formula; case; theory; remark; 0 K thermochemical limit for the reaction [eV]
gas-phase ion-pair formation e⁻ + nacnac → CH3NC(CH3)CHC(CH3)N⁺ (rearranged) + CH3⁻ + e⁻; parent molecule: the neutral radical of the N,N'-dimethyl-2,4-pentanediiminato ligand; PBE0-D3(BJ)//ωB97X-D3(BJ); not checked against measurements; 8.44
gas-phase dissociative electron attachment e⁻ + Ta(vinyl)Cl4 → Ta(vinyl)Cl3 + Cl⁻; -; ωB97M-V//ωB97X-D3(BJ); not checked against measurements; 0.10